Simulation summary

Q: What does SG4 give for gallium(II) oxide (1 1 0) (#44) (film thickness 11.5 Å)?
A: The work function is 4.90 eV.

Task: estimate the optB88-vdW result for a substitutional Cd impurity at the Si site (Cd$_{Si}$) in A15 Nb$_{3}$Si (#223) (site fraction 1/8) (remark: doubtful: it includes the strain energy of another functional's geometry).
Answer: substitution energy E$_{sub}$ 2.07 eV

Q: What does mBJ give for rhombohedral potassium metaniobate (#160)?
A: The effective mass of electrons is 1.10 m₀.

Q: What does MGGAC give for ScAuIn (P-6m2)?
A: The mean density of states in a window of roughly ±0.2 eV centred on E$_{F}$ is 0.719 states/eV per atom and the ⟨v$_{F}$⟩ is 4.431 10⁵ m/s.

Task: estimate the DFT-PBEsol result for a substitutional Pt impurity at the Ti site (Pt$_{Ti}$) in tetragonal strontium titanium oxide (site fraction 1/8).
Answer: substitution energy E$_{sub}$ 8.00 eV

Q: What does DFT (r2SCAN) give for Sc$_{3}$In$_{2}$AlN$_{6}$ (#38)?
A: The a is 4.508 Å, the b is 4.513 Å and the lattice constant c is 13.45 Å.

Task: estimate the DFT-PBEsol result for Fe4Pt3Ni5 (Amm2) (remark: doubtful: it relaxed to a cell whose proportions differ from the given one's by over 8%).
Answer: mean density of states in a window of roughly ±0.4 eV centred on E$_{F}$ 1.011 states/eV per atom, spin polarisation near the Fermi level -44.67 % and highest spin magnetic moment among all atomic sites 2.890 Bohr magnetons

Task: estimate the r²SCAN+SOC result for Y$_{4}$ScSe$_{4}$ (#87).
Answer: mean density of states in a window of roughly ±0.4 eV centred on E$_{F}$ 0.633 states/eV per atom